First-principles data

| Formula | Symmetry | System | Method | Remark | Result |
|---|---|---|---|---|---|
| WP2 | Cmc21 | Sr substituting for W, 1 in 12 | r2SCAN | - | a-axis length 3.244 Å; cell parameter along the b axis 11.28 Å; c-axis lattice parameter 5.035 Å; mean distance between the dopant and its 7 nearest neighbours 2.770 Å; atomic volume change ΔΩ/Ω_0 3.852 % |
| L12-ordered Au3Cu | - | Bi_Au center, sublattice concentration 1/24 | HSEsol | doubtful | near-Fermi-level density of states (DOS, window half-width ≈ 0.4 eV) 0.256 states/eV per atom |
| monoclinic Ti2VNb2Cr2 | C2/m | - | HSE06 | - | average volume per atom 15 Å³/atom |
| β-Ge3N4 | P6_3/m | - | M11 | - | calculated largest energy gap near the Fermi level 9.601 eV; calculated ε(lowest unoccupied) − ε(highest occupied) 9.601 eV |
| tetragonal Co2CuAl3 | P4/mmm | - | mBEEF | doubtful: the average over energy may be far from the value at the Fermi level itself, and can even change the other way | near-Fermi-level density of states (DOS, window half-width ≈ 0.4 eV) 0.367 states/eV per atom |
| Ta3W4Cr | P4/mmm | - | LDA | doubtful: it includes the strain energy of another functional's geometry | formation energy from the elements 0.0 eV atom⁻¹ |
| monoclinic Sc5GeS5 | C2/m | Cl_S center (site 2 of 3), sublattice concentration 1/20 | r2SCAN+SOC | - | near-Fermi-level density of states (DOS, window half-width ≈ 0.4 eV) 0.250 states/eV per atom |
| rhombohedral Be17Zr2 | R-3m | Y_Zr center, sublattice concentration 1/4 | r2SCAN | - | a-axis length 7.561 Å; c-axis lattice parameter 11.05 Å; mean distance between the dopant and its 19 nearest neighbours 2.820 Å; atomic volume change ΔΩ/Ω_0 2.040 % |
| Cd4HgS4Te | Cm | (010) surface, 6.3 Å film | r2SCAN | - | E_surf 0.4 J/m^2 |
| rhombohedral Mg4NiCu2 | R-3m | Fe_Ni center, sublattice concentration 1/4 | r2SCAN+rVV10 | - | near-Fermi-level density of states (DOS, window half-width ≈ 0.4 eV) 0.382 states/eV per atom; near-E_F spin polarization -7.14 %; total spin magnetic moment of the cell 2.583 μB; maximum spin magnetic moment on a single atom 3.044 μB |
| tetragonal GaAl3N4 | P-4m2 | Vac_Al[0] center (site 1 of 2), supercell size: 32 atoms, reference: pure elements | HSE06 | doubtful: it includes the strain energy of another functional's geometry | defect formation energy 10.2 eV |
| triclinic Ag5Zn2Ga4 | P-1 | Vac_Ag[0] center (site 3 of 3), supercell size: 33 atoms, reference: pure elements | LDA | doubtful: it includes the strain energy of another functional's geometry | defect formation energy 0.8 eV |